Computed values

YCo2Ge2 (space group No. 139), +1.5% biaxial strain in the (001) plane
functional: HSE06
density of states within about 0.2 eV of the Fermi level: 0.245 states/eV per atom
energy relative to the unstrained cell: 5.872 meV/atom
mean in-plane stress, positive in tension: 4.049 GPa